First-principles data

Task: estimate the MACE-MPA-0 (machine-learned potential) result for MgHf2O5 [Cmcm] (remark: without LO-TO splitting).
Answer: highest Γ-point phonon frequency 682 cm-1

Task: estimate the PET-OMat-S (machine-learned potential) result for Fe2PtNi9 [P-3m1] (remark: without LO-TO splitting).
Answer: highest Γ-point phonon frequency 283 cm-1

Task: estimate the PBEsol result for Si3Ge2Sn [P3m1] (remark: without LO-TO splitting).
Answer: highest Γ-point phonon frequency 442 cm-1

Q: What does PBE give for AgCuZn2 [P4/mmm] (remark: without LO-TO splitting)?
A: The highest Γ-point phonon frequency is 176 cm-1.

Task: estimate the SevenNet-l3i5 (machine-learned potential) result for ordered In0.6Al0.4As0.4Sb0.6 [Imm2] (remark: without LO-TO splitting).
Answer: highest Γ-point phonon frequency 302 cm-1

Task: estimate the SevenNet-l3i5 (machine-learned potential) result for MoCrAl [I4mm] (remark: without LO-TO splitting).
Answer: highest Γ-point phonon frequency 319 cm-1

Task: estimate the MACE-MPA-0 (machine-learned potential) result for LuNbO4 (lutetium orthoniobate) [P2_1] (remark: without LO-TO splitting).
Answer: highest Γ-point phonon frequency 733 cm-1

Q: What does PET-OMAD-S (machine-learned potential) give for CdSnPAs [R3m] (remark: without LO-TO splitting)?
A: The highest Γ-point phonon frequency is 284 cm-1.

Task: estimate the PET-OMAD-S (machine-learned potential) result for ordered Sn0.5Si0.5C [P3m1] (remark: without LO-TO splitting).
Answer: highest Γ-point phonon frequency 827 cm-1

Q: What does PBE give for YAgIn [I4mm] (remark: without LO-TO splitting)?
A: The highest Γ-point phonon frequency is 137 cm-1.

Q: What does SevenNet-l3i5 (machine-learned potential) give for Pt2Pd4GeSi2 [Amm2] (remark: without LO-TO splitting)?
A: The highest Γ-point phonon frequency is 395 cm-1.

Q: What does PBE give for AuCuSn2 [P-3m1] (remark: without LO-TO splitting)?
A: The highest Γ-point phonon frequency is 191 cm-1.